| Formula | Symmetry | Theory | Result |
|---|---|---|---|
| CuHgSI | Pna21 | an optimally tuned hybrid (PBE-based, with a spin-orbit correction) | theoretical difference between the minimum direct gap and the fundamental gap with the optimally tuned hybrid functional 0.00 eV |
| InZr4N3 | P6_3/mmc | Meep, on r2SCAN | wire grid polarizer contrast ratio at 365 nm 17.9 dB; 365 nm transmittance as a wire-grid polarizer 62 % |